Computed values

Q: What does a photovoltaic cell's simulation (drift-diffusion, with HSE06's gap and AMSET on r2SCAN's bands) give for beta-NaFeO2-type LiInSe2 (light: 450, lifetime: 1, gap: HSE06, bands: semilocal)?
A: The PCE under a 450 nm laser is 63.1 %, the open-circuit voltage under 450 nm laser illumination is 2.09 V, the short-circuit responsivity under a 450 nm laser is 348 mA/W and the FF (laser, λ = 450 nm) is 87 %.

Task: estimate the a photovoltaic cell's simulation (drift-diffusion, with HSE06's gap and AMSET on r2SCAN's bands) result for Al2Te5 in #12.
Answer: PCE under a 450 nm laser 29.7 %, FF (laser, λ = 450 nm) 83 %, short-circuit responsivity under a 450 nm laser 363 mA/W and open-circuit voltage under 450 nm laser illumination 0.99 V

Q: What does a photovoltaic cell's simulation (drift-diffusion, with HSE06's gap and AMSET on r2SCAN's bands) give for Ca2AsI in #227 (light: 450, lifetime: 1, gap: HSE06, bands: semilocal)?
A: The PCE under a 450 nm laser is 49.0 %, the open-circuit voltage under 450 nm laser illumination is 1.64 V, the short-circuit responsivity under a 450 nm laser is 346 mA/W and the FF (laser, λ = 450 nm) is 87 %.